Within r²SCAN with HSE06 band edges, HfSi on a GaSb(110) substrate (remark: this method failed a lab check: a barrier's change between two contacts on one III–V crystal; this method failed a lab check: a barrier's change between two nitrides or other such compounds on Si or Ge) is found to have an electron Schottky barrier of 0.31 eV and a hole Schottky barrier of 0.22 eV.

Within r²SCAN+rVV10, Ag(001) bonded to WO2(111) is found to have an ideal work of separation (W_sep) of 1.18 J/m^2, a work of adhesion (capped at twice the metal surface energy) of 1.18 J/m^2, an angle of contact of 95 ° and an interfacial separation of 2.03 Å.